Computed values

Calculations on tetragonal AuNi₂CdN (P4/mmm, No. 123) with HSE06 yield a density of states within about 0.2 eV of the Fermi energy of 0.308 states/eV per atom.
Calculations on rhombohedral GaLu₂Te (R-3m, No. 166) with r²SCAN yield a density of states within about 0.2 eV of the Fermi energy of 0.337 states/eV per atom, an average electron speed at the Fermi level of 6.263 10⁵ m/s, a directionally averaged bare plasma frequency of 3.647 eV, an intraband plasma energy for polarisation parallel to the basal plane of 4.258 eV, a Drude plasma frequency for light polarized along c of 1.908 eV and a direction-averaged resistivity scaling figure of merit (ρ0λ) of 22.96 10⁻¹⁶ Ω m².
Calculations on orthorhombic AgLiAu₆ (Cmmm, No. 65) (+1.5% strain applied along the [010] axis) with PBEsol+D3(BJ) yield a density of states within about 0.2 eV of the Fermi energy of 0.274 states/eV per atom.
Calculations on Zr3CN (R-3) with r²SCAN yield a density of states within about 0.2 eV of the Fermi energy of 0.703 states/eV per atom.
With HSE06, we obtain for hexagonal Ti₅In (P-6m2, No. 187) (pressurized to 10 GPa) a density of states within about 0.2 eV of the Fermi energy of 0.539 states/eV per atom.
Calculations on cubic Pd₃Zr (Pm-3m, No. 221) (at the lattice parameters of TiPd₃) with SCAN yield a density of states within about 0.2 eV of the Fermi energy of 0.274 states/eV per atom and an average electron speed at the Fermi level of 3.250 10⁵ m/s.
With r²SCAN, we obtain for cubic Al₂Y₆C (Fm-3m, No. 225) (remark: doubtful: the average over energy may be far from the value at the Fermi level itself, and can even change the other way) a density of states within about 0.2 eV of the Fermi energy of 0.677 states/eV per atom.
With GGA-PBEsol, we obtain for tetragonal PdSc₂Si₂ (P4/mbm, No. 127) a density of states within about 0.2 eV of the Fermi energy of 0.559 states/eV per atom, a Hill-averaged shear modulus GH of 80.08 GPa, a Young's modulus (Voigt–Reuss–Hill average) of 199.0 GPa, an elastic tensor component C11 of 220.6 GPa, an elastic tensor component C12 of 92.57 GPa and an elastic tensor component C13 of 84.09 GPa.
Calculations on HfIrCuIn (F-43m) with r²SCAN yield a density of states within about 0.2 eV of the Fermi energy of 0.557 states/eV per atom, an average electron speed at the Fermi level of 4.739 10⁵ m/s, a directionally averaged bare plasma frequency of 4.591 eV and a direction-averaged resistivity scaling figure of merit (ρ0λ) of 11.94 10⁻¹⁶ Ω m².
With HISS, we obtain for rhombohedral ZrLuPSe (R3m, No. 160) a density of states within about 0.2 eV of the Fermi energy of 0.192 states/eV per atom and an average electron speed at the Fermi level of 4.289 10⁵ m/s.
With rMS-RPBEl, we obtain for tetragonal NbZrN₂ (P4/mmm, No. 123) (under +2.25% shear between [110] and [001]) a density of states within about 0.2 eV of the Fermi energy of 0.444 states/eV per atom, an average electron speed at the Fermi level of 8.348 10⁵ m/s, a strain energy of 1.735 meV per atom and a σ_shear of 2.279 GPa.
With rVV10, we obtain for GaAl3N3Sb (P3m1) a density of states within about 0.2 eV of the Fermi energy of 0.150 states/eV per atom, an elastic tensor component C11 of 226.0 GPa, an elastic tensor component C12 of 86.68 GPa, an elastic tensor component C13 of 15.86 GPa, an elastic tensor component C33 of 70.65 GPa and an elastic tensor component C44 of -15.18 GPa.
With rSCAN, we obtain for tetragonal RhIr₅ (P4/mmm, No. 123) a density of states within about 0.2 eV of the Fermi energy of 0.940 states/eV per atom.
With r²SCAN, we obtain for RhPt2Zn4 (I4/mmm) (remark: doubtful) a density of states within about 0.2 eV of the Fermi energy of 0.307 states/eV per atom.
Calculations on tetragonal W₅MoTa₂ (P-4m2, No. 115) with r²SCAN yield a density of states within about 0.2 eV of the Fermi energy of 0.373 states/eV per atom.
Calculations on cubic SnCoMnTi (F-43m, No. 216) ((001)-plane biaxial strain: +3%) with r2SCAN-L yield a density of states within about 0.2 eV of the Fermi energy of 0.211 states/eV per atom, an average electron speed at the Fermi level of 1.452 10⁵ m/s, a strain energy of 25.58 meV per atom and a mean biaxial stress (tension positive) of 9.525 GPa.
Calculations on tetragonal Ti₃ZrGe₂ (I4mm, No. 107) with HSE06 yield a density of states within about 0.2 eV of the Fermi energy of 0.752 states/eV per atom.
Calculations on hexagonal Zn₄HfAg (P6/mmm, No. 191) with r2SCAN+D3(BJ)-ATM yield a density of states within about 0.2 eV of the Fermi energy of 0.373 states/eV per atom.
With r²SCAN, we obtain for tetragonal SnLaO (P4/nmm, No. 129) a density of states within about 0.2 eV of the Fermi energy of 0.227 states/eV per atom, a directionally averaged bare plasma frequency of 4.435 eV, an intraband plasma energy for polarisation parallel to the basal plane of 5.370 eV, a Drude plasma frequency for light polarized along c of 1.149 eV, a direction-averaged resistivity scaling figure of merit (ρ0λ) of 25.39 10⁻¹⁶ Ω m² and a ρλ figure of merit for basal-plane transport of 17.96 10⁻¹⁶ Ω m².
Calculations on tetragonal HfFe₄Si₃ (P4/mmm, No. 123) (-3% biaxial (001) strain at constant perpendicular cell length) with r²SCAN (remark: doubtful: the average over energy may be far from the value at the Fermi level itself, and can even change the other way) yield a density of states within about 0.2 eV of the Fermi energy of 0.245 states/eV per atom.
Calculations on η-Sn₄Au (Ccce, No. 68) ((001)-plane biaxial strain: +1.6%) with optB88-vdW yield a density of states within about 0.2 eV of the Fermi energy of 0.524 states/eV per atom, a strain energy of 3.080 meV per atom and a mean biaxial stress (tension positive) of 0.956 GPa.
With HSE06, we obtain for cubic Zr₃HfC (Pm-3m, No. 221) (at the lattice parameters of HfZr₃O) a density of states within about 0.2 eV of the Fermi energy of 0.917 states/eV per atom.
With r²SCAN, we obtain for HgRhNiIn (F-43m) (on the lattice of MgRhNiIn) a density of states within about 0.2 eV of the Fermi energy of 0.577 states/eV per atom, an average electron speed at the Fermi level of 4.935 10⁵ m/s and a largest local magnetic moment (spin contribution) of 0.000 μB.
With BEEF-vdW, we obtain for rhombohedral InGeTe₂ (R-3m, No. 166) ((0001)-plane biaxial strain: +1.5%) a density of states within about 0.2 eV of the Fermi energy of 0.495 states/eV per atom, an average electron speed at the Fermi level of 6.536 10⁵ m/s, a strain energy of 2.109 meV per atom and a mean biaxial stress (tension positive) of 0.729 GPa.